CH₃C(O)₂CHC(CH₃)O adsorbed on the Ir (211) facet by optB88-vdW//rev-vdW-DF2 (remark: the same calculation in rev-vdW-DF2 missed its lab check) -> ΔE_form with CH₄, H₂O and H₂ gases as the energy reference 4.03 eV